First-principles data

Ge$_2$SSe, isolated sheet / HSEsol / calculated energy band gap 1.55 eV